## LaCr2Al20 [Fd-3m], (100) surface, ending in 4 Al over Al
r2SCAN results
work function: 4.34 eV

## Ta6MoIr [I4/mmm], (001) surface, ending in half a plane of MoIr over 2 Ta
r2SCAN results
outer atoms move out from slab middle (Mo): -0.25 Å
outer atoms move out from slab middle (Ir): -0.32 Å

## Sr2SnO4 (strontium orthostannate) [Cmce], Sn_Sr–Sr_Sn double antisite, charge: 0
r2SCAN results
energy to exchange two nearby atoms: 4.04 eV

## AlAsO4 (aluminium arsenate) [P3121], (10-10) slab, top layer a half-occupied layer of AlAs, then 2 O, from the bulk band edges
HSE06 results
electron affinity: 3.07 eV

## triclinic WO3 [P-1], interstitial Cu
r2SCAN with HSE06 band edges results
remark: further charges may be stable
transition level above valence band (+3/+2): 0.74 eV
transition level below conduction band (+3/+2): 2.23 eV
transition level above valence band (+2/+1): 2.07 eV
transition level below conduction band (+2/+1): 0.90 eV

## tetragonal strontium titanium oxide, Ni_Ti center
r2SCAN with HSE06 band edges results
remark: further charges may be stable; By its imaginary polar vibration the perfect crystal would distort at 0 K, and these numbers are for the undistorted form
unpaired electrons (charge 0): 0.00
unpaired electrons (charge -2): 2

## MgZnSn2As4 [I-4], Sb on Sn's site, site 2b at 0 0 0.5, in the growth that favours it most
r2SCAN+rVV10 with HSE06 band edges results
formation energy with Fermi level at valence band top (charge +1): 0.11 eV
formation energy with Fermi level at valence band top (charge 0): 1.08 eV

## lithium tantalum niobium oxide (Li2TaNbO6) [R3], H_i center, in the growth limit that most favours this defect
r2SCAN with HSE06 band edges results
formation energy with Fermi level at valence band top (charge +1): -2.56 eV
formation energy with Fermi level at valence band top (charge 0): 1.65 eV
formation energy with Fermi level at valence band top (charge -1): 6.30 eV